At the r²SCAN level, orthorhombic Sr₂MgZrS₅ [Cmc2₁] shows a mean electron mass of 0.69 m_e.
According to GW (G0W0 from HSE06), trigonal HgCdSe₂ [P3m1] has a theoretical least direct gap of 0.81 eV, a quasiparticle weight at valence top of 0.75 and a quasiparticle weight at conduction bottom of 0.79.